Simulation summary

When Nb_5 cluster on α-cristobalite SiO2(101) with 4.9 single silanols per nm² (lowest-energy geometry found, no chemical reaction with the support) is calculated with r2SCAN+rVV10 (remark: this method missed its lab check; may include a change of the surface itself; rests on an intact structure that is metastable against reacting with the surface; the program warned about an electronic state), the energy to detach one atom as an isolated adatom is 4.38 eV.
We ran rev-vdW-DF2 on a supported Mo_5 cluster on bare m-WO3(001) (lowest-energy geometry found, no chemical reaction with the support) (remark: the same calculation in r2SCAN+rVV10 missed its lab check; an atom lies within the surface; may include a change of the surface itself; includes the cost of raising sunken adatoms to the surface; rests on an intact structure that is metastable against reacting with the surface) and found that its energy to detach one atom as an isolated adatom is -0.05 eV.
We ran rev-vdW-DF2 on Mn_5/β-Si3N4(10-10) with surface NH2 and NH densities of 4.5 and 4.5 nm⁻², respectively (lowest-energy geometry found, no chemical reaction with the support) (remark: the same calculation in r2SCAN+rVV10 missed its lab check; may include a change of the surface itself) and found that its energy to detach one atom as an isolated adatom is 1.76 eV.